DFT results

| Compound | Space group | Case | Theory | Remark | Result | expt. |
|---|---|---|---|---|---|---|
| trigonal NaRuO3 | P-31c, no. 163 | - | DFT (r2SCAN) | - | ΔH_f -1.40 eV/atom | - |
| monoclinic BaSr(O2)2 | C2/m, no. 12 | - | DFT (r2SCAN) | - | density 5.13 g/cm³; decomposition energy ΔE_d (compound minus competing phases) 37 meV per atom; crystal binding energy relative to isolated atoms 4.59 eV/atom | - |
| rhombohedral CdGa2Se4 | R3, no. 146 | start: r²SCAN | G0W0@r²SCAN | - | minimum direct gap from r²SCAN-based G₀W₀ 2.81 eV; E_g,dir − E_g (G0W0 on r2SCAN) 0.00 eV | CdGa2Se4 (I-4): smallest direct gap 2.43 eV (optical absorption) |
| CsRbCuAs | Pmn21 | (100) surface | DFT (r2SCAN) | - | ionization energy 1.21 eV | - |
| perovskite YTiO3 (100) | - | - | DFT (r2SCAN) | on (100), with the saddle 0.50 eV below the gas | E_a(NH3(g) dissociative adsorption, r2SCAN) 0.00 eV | - |
| cubic KBiO3 | Pn-3, no. 201 | - | BEEF-vdW | - | ΔH_f -1.17 eV/atom | - |
| triclinic Ag13Zn2 (010) | P-1, no. 2 | - | DFT (r2SCAN) | on (010), O next to Zn, H to Ag | E_a(H2O* dissociation, r2SCAN) 1.15 eV; E_a(H2O(g) dissociative adsorption, r2SCAN) 0.68 eV; DFT-r2SCAN transition-state energy for bond cleavage in H2O 0.68 eV | - |
| orthorhombic MoPt2 (110) | Immm, no. 71 | - | DFT (r2SCAN) | - | surface energy γ 2.14 J/m2 | - |
| monoclinic BiMg6RhSn10O30 | Cm, no. 8 | - | hybrid DFT (HSE06) | - | theoretical band gap 1.83 eV | - |
| rhombohedral BaSrS2 | R-3m, no. 166 | - | r²SCAN+rVV10 | - | cell volume per atom 29.9 Å3/atom | - |
| alpha-MnAs | P63/mmc | (10-10) surface | RPBE | - | ΔE_N (RPBE) 0.77 eV | - |
| hexagonal Li2Hf3N4 | P6_3/mmc, no. 194 | - | DFT (r2SCAN) | - | cell volume per atom 10.6 Å3/atom | - |
| hexagonal InAlO3 | P6_3/mmc, no. 194 | H_i defect | r²SCAN, against HSE06's band edges | - | donor depth below E_c 0.41 eV; defect acceptor level above the valence band edge 3.64 eV; ionization energy of the deepest defect level, measured from the nearer band edge 0.41 eV; H⁺ interstitial formation energy at the top of the valence band (chemical potential from H2 gas) -1.36 eV | - |
| double perovskite La2MnTiO6 | - | - | r²SCAN+U | - | bulk modulus 159 GPa | - |
| CdV7F16 | Immm | (110) surface | r²SCAN+U | - | surface energy γ 0.88 J/m2 | - |
| Tutton's salt K2Zn(SO4)2·6H2O | - | - | DFT (r2SCAN) | - | bulk modulus 28 GPa | - |
| tetragonal TaPd3Au4 | P4mm, no. 99 | - | DFT (r2SCAN) | - | magnetization M 0.00 Bohr magnetons per atom | - |
| tetragonal SiO2 | I4/m, no. 87 | ion: Cu, by: interstitial, directions: 1 | a search for hops corrected in HSE06 (with a learned potential, which alone relaxed some or all structures) | - | HSE06 migration barrier of interstitial Cu along the lowest-energy path 1.03 eV | - |
| tetragonal Li2Zn2S3 | P4_2/nmc, no. 137 | - | hybrid DFT (HSE06) | - | theoretical band gap 3.63 eV | - |
| monoclinic SrPt3O6 (100) | C2/m, no. 12 | - | DFT (r2SCAN) | - | surface energy γ 0.55 J/m2 | - |
| tetragonal PbS2 | I4/mcm, no. 140 | - | r²SCAN+rVV10 | - | shear modulus of elasticity 26 GPa; elastic modulus (E) 69 GPa | - |
| triclinic Al31Bi2Sb15As16 | P1, no. 1 | - | HSEsol | - | ΔH_f -0.38 eV/atom | - |
| rhombohedral Ca4Ga2As2S3 | R-3m, no. 166 | - | DFT (r2SCAN) | - | density 3.58 g/cm³; decomposition energy ΔE_d (compound minus competing phases) 1 meV per atom; crystal binding energy relative to isolated atoms 4.30 eV/atom | - |
| hexagonal Sc3Mo4N8 (0001) | P6_3/mmc, no. 194 | - | DFT (r2SCAN) | - | surface energy γ 2.06 J/m2 | - |